Computed values

With r²SCAN, we obtain for CrTiN2 in R-3m a permittivity at 633 nm (ε1) of 0.76 and a permittivity at 633 nm (ε2) of 9.4.